Calculated properties

molecular O2 interstitial defect in a-InGaZnO4 cooled at a rate of 270 K ps⁻¹, site bordering a void, geometry at charge 0: spin-triplet O2, both O atoms without metal bonds; HISS (remark: a learned potential made the glass; not checked against measurements, and a related check on crystals missed; one site in one model; includes a lasting rearrangement of the glass); effective correlation energy U_eff 0.38 eV
N on O's site in amorphous In-Ga-Zn oxide (In:Ga:Zn = 4:2:3), at an O site originally bonded to Ga at 1.88 Å, Zn at 2.05 Å, Zn at 2.06 Å, In at 2.41 Å; DFT-HSE06 (remark: a learned potential made the glass; not checked against measurements, and a related check on crystals missed; a single hole may be bound too weakly; one site in one model); effective correlation energy U_eff -0.64 eV
near-interface dangling-bond defect on a Si atom bonded to three other Si atoms, in Al-doped HfO2/SiO2 on (001) silicon, top interface SiO2/Si(001), no. 1, 0.7 Å on the Si side; DFT-HSE06 (remark: one site in one model; this method failed its lab check); Hubbard U of the defect level, U_eff, with q = 0 as the middle charge state 0.84 eV
Ge-centred dangling bond with Si₂Ge back-bonds near the SiO2/Si0.75Ge0.25(001) interface with Si0.75Ge0.25 at its own relaxed lattice constant, z = 1.4 Å into Si0.75Ge0.25, with z = 0 at interface 1; DFT-HSE06 (remark: one site in one model; this method failed its lab check on Si and SiC); Hubbard U of the defect level, U_eff, with q = 0 as the middle charge state 0.63 eV
peroxide state of self-trapped holes (charge +2) in amorphous In-Ga oxide with cation ratio In:Ga = 1:1, located within a few Å of an O atom contributing to the VBM, whose bonds were originally 1.85 Å to Ga and 2.06 and 2.16 Å to In; HSE06 (relaxed in HSE06) (remark: a learned potential made the glass; not checked against measurements, and a related check on crystals missed; one site in one model); effective correlation energy U_eff -0.67 eV
Si3≡C• dangling bond near the SiO2/4H-SiC polar-face interfaces, model 3, C-face (000-1) 4H-SiC under study at interface 2 with SiO2, defect depth 1.0 Å in the 4H-SiC; HISS (remark: one site in one model; the same calculation in HSE06 failed its lab check); Hubbard U of the defect level, U_eff, with q = 0 as the middle charge state 2.40 eV
O interstitial in amorphous In-Ga-Zn-O (In:Ga:Zn = 1:3:6), where the defect of charge 0 is a peroxide species, each O coordinated to Ga and Zn, the first at 1.88 and 2.04 Å, the second at 1.99 and 2.00 Å, respectively; DD-PBE0 (remark: a learned potential made the glass; not checked against measurements, and a related check on crystals missed; a single hole may be bound too weakly; one site in one model; a lower form of another sort isn't counted); effective correlation energy U_eff -1.35 eV
O interstitial in amorphous In-Ga-Zn-O (In:Ga:Zn = 2:1:2), where the defect of charge 0 is a peroxide species, each O coordinated to Zn and In, the first at 2.00 and 2.14 Å, the second at 1.93 and 2.27 Å, respectively; DFT-r2SCAN (remark: a learned potential made the glass; not checked against measurements, and a related check on crystals missed; a single hole may be bound too weakly; one site in one model); effective correlation energy U_eff -0.53 eV
O interstitial in amorphous In-Ga-Zn-O (In:Ga:Zn = 2:3:1), at a site where it rests at charge 0 as a peroxide ion, with O bonded to Ga at 2.06 Å, Ga at 2.24 Å, In at 2.28 Å, and O bonded to In at 2.19 Å, In at 2.45 Å; DD-PBE0 (remark: a learned potential made the glass; not checked against measurements, and a related check on crystals missed; a single hole may be bound too weakly; one site in one model); effective correlation energy U_eff -0.69 eV
Si vacancy near the SiO2/Si(110) interface, 4.7 Å into Si from interface 1, 4-fold Si-coordinated site; HISS (remark: one site in one model; the same calculation in HSE06 missed its lab check); Hubbard U of the defect level, U_eff, with q = -1 as the middle charge state 0.46 eV
O interstitial in amorphous In-Zn-O (In:Zn = 1:2), at a site where it rests at charge 0 as a peroxide ion, with O bonded to Zn at 1.95 Å, Zn at 2.30 Å, In at 2.31 Å, and O bonded to Zn at 1.93 Å, Zn at 2.11 Å, Zn at 2.41 Å; DFT-HSE06 (remark: a learned potential made the glass; not checked against measurements, and a related check on crystals missed; a single hole may be bound too weakly; one site in one model); effective correlation energy U_eff -0.55 eV
oxygen vacancy near the SiO2/GaN(1-100) interface, 1.4 Å deep in the a-SiO2 layer measured from interface 2, bonded to 2 Si; TASK (remark: one site in one model; the same calculation in HSE06 missed its lab check); Hubbard U of the defect level, U_eff, with q = +1 as the middle charge state -0.81 eV
H interstitial at the interface of coherently strained Si0.75Ge0.25 on Si(001), 4.1 Å into Si, measured from interface 1, 2 Si bonds (q = +1), 1 Si bonds (q = -1); HISS (remark: one site in one model; its depth differs with its charge; the same calculation in HSE06 missed its lab check); Hubbard U of the defect level, U_eff, with q = 0 as the middle charge state -0.25 eV
O interstitial in amorphous In-Zn-O (In:Zn = 1:3), at a site where it rests at charge 0 as a peroxide ion, with O bonded to Zn at 2.00 Å, Zn at 2.08 Å, Zn at 2.22 Å, and O bonded to Zn at 2.04 Å, In at 2.13 Å, Zn at 2.13 Å; DFT-r2SCAN (remark: a learned potential made the glass; not checked against measurements, and a related check on crystals missed; a single hole may be bound too weakly; one site in one model; a lower form of another sort isn't counted); effective correlation energy U_eff -0.17 eV
N on O's site in amorphous In-Ga-Zn oxide (In:Ga:Zn = 1:1:4), at an O site originally bonded to Ga at 1.83 Å, Zn at 1.98 Å, In at 2.05 Å; DD-PBE0 (remark: a learned potential made the glass; not checked against measurements, and a related check on crystals missed; a single hole may be bound too weakly; one site in one model); effective correlation energy U_eff 0.20 eV
O interstitial near the amorphous Al2O3/amorphous InGa3Zn2O8 interface, 1.2 Å into the amorphous Al2O3 from interface 2, bonded to 1 Ga + 1 O + 1 Zn at charge +2, bonded to 2 Al + 1 Zn at charge -2; TASK (remark: one site in one model; includes a wider rearrangement of the stack; not converged with the cell's size; the same calculation in HSE06 missed its lab check); Hubbard U of the defect level, U_eff, with q = -1 as the middle charge state -0.10 eV
interstitial O in amorphous Ga-Zn oxide (Ga:Zn = 5:1), at a site where it rests at charge 0 as a peroxide ion, with O bonded to Zn at 2.05 Å, Ga at 2.11 Å, Ga at 2.34 Å, and O bonded to Ga at 1.83 Å; HISS (remark: a learned potential made the glass; not checked against measurements, and a related check on crystals missed; a single hole may be bound too weakly; one site in one model); effective correlation energy U_eff -0.80 eV
peroxide state of self-trapped holes (charge +2) in amorphous In-Zn oxide with cation ratio In:Zn = 5:1, on atoms within a few Å of an O site at the top of the valence band, originally bonded to Zn at 1.97 Å, Zn at 1.98 Å, In at 2.18 Å, Zn at 2.19 Å, In at 2.61 Å; DD-PBE0 (remark: a learned potential made the glass; not checked against measurements, and a related check on crystals missed; a single hole may be bound too weakly; one site in one model); effective correlation energy U_eff -0.93 eV